Simulation summary

compound; symmetry; system; functional; remark; result
CaSiO3-walstromite; -; substitutional Bi impurity at the Ca site (BiCa) (site 1 of 3), 1 of 6 replaced; hybrid DFT (HSE06); -; "computed largest Eg near the Fermi energy 3.333 eV; computed energy gap between occupied and unoccupied states 1.920 eV; net spin magnetic moment per cell 1 Bohr magnetons; highest spin magnetic moment among all atomic sites 0.246 Bohr magnetons"
cubic CaCuBi intermetallic; F-43m; (110) surface plane, d_slab = 9.3 Å; SOGGA; -; WF 3.15 eV
tetragonal PdAu4Ag3 intermetallic; I4/mmm; (100) surface plane, d_slab = 4.0 Å; DFT (r2SCAN); doubtful; WF 4.87 eV
cubic TiTaNbIr intermetallic; F-43m; neutral Ti monovacancy (VTi), 32-atom supercell; DFT (PBEsol); -; mean density of states in a window of roughly ±0.4 eV centred on EF 0.822 states/eV per atom